Computed values

Q: What does DD-r²SCAN give for Re incorporated on the Zn sublattice (Re_Zn) in wurtzite zinc oxide (N↑ − N↓ equivalent to 2 μB at q = +3 and 3 μB at q = +2)?
A: The configuration-coordinate difference ΔQ between the q = +3 and q = +2 equilibrium geometries is 3.99 amu^½ Å and the largest atomic displacement between the +3 and +2 charge states is 0.23 angstrom.

Q: What does HSE06//r²SCAN+rVV10 give for initially bare InP(110), after adsorbing 16.3 F per nm² (1.47 nm² cell) (remark: a rebuilt layer, which a real surface needn't reach; r2SCAN+rVV10 missed its lab check on level shifts)?
A: The change in the vacuum level from the unmodified surface, with potentials aligned deep in the slab is 0.84 eV.